DFT results

| Crystal | Symmetry | Functional | Remark | Result |
|---|---|---|---|---|
| Mg3HgSe4 | Pmn21 | r2SCAN+rVV10 and r2SCAN | - | mean longitudinal optical phonon energy 26 meV |
| SnGe3Te4 | Pmn21 | r2SCAN+rVV10 | has imaginary modes; without LO-TO splitting | ω_max(Γ) 139 1/cm |